Calculated properties

orthorhombic Zn3IrZr4 (Pmmm, orthorhombic) was studied in r²SCAN (remark: doubtful: it relaxed to a cell whose proportions differ from the given one's by over 8%), where its formation energy equals -0.47 eV/atom. Within r²SCAN, trigonal ordered Cr3Sn0.5Si0.5 (P3, trigonal) is found to have a formation energy of 0.18 eV/atom. trigonal RhBaPO6 (P-31c, trigonal) was studied in MACE-MPA-0 (machine-learned potential), where its formation energy equals -1.89 eV/atom. trigonal ordered Ga0.5Al0.5P0.25As0.75 (P3m1, trigonal) was studied in r²SCAN, where its formation energy equals -0.56 eV/atom. monoclinic BiInSe2 (C2/m, monoclinic) was studied in PET-MAD-S 1.6 (machine-learned potential), where its formation energy equals -0.49 eV/atom. Within r²SCAN, cubic Ir4YMg (F-43m, cubic) is found to have a formation energy of -0.61 eV/atom. orthorhombic ordered NbW0.5Mo2.5 (Imm2, orthorhombic) was studied in HSE06 (remark: doubtful: it includes the strain energy of another functional's geometry), where its formation energy equals -0.07 eV/atom. Within HSE06, monoclinic GeSe3 (P2_1/m, monoclinic) (remark: doubtful: it includes the strain energy of another functional's geometry) is found to have a formation energy of 0.00 eV/atom. Within r²SCAN, tetragonal Al4P3Bi (I-42m, tetragonal) is found to have a formation energy of -0.49 eV/atom. Within PBEsol, tetragonal Cd2AgPt3 (P4/mmm, tetragonal) is found to have a formation energy of -0.18 eV/atom. Within r²SCAN, orthorhombic Ni2Pd4VTa (C222, orthorhombic) is found to have a formation energy of -0.29 eV/atom. SrGeOSe2 (P212121) was studied in MACE-MPA-0 (machine-learned potential), where its formation energy equals -1.51 eV/atom.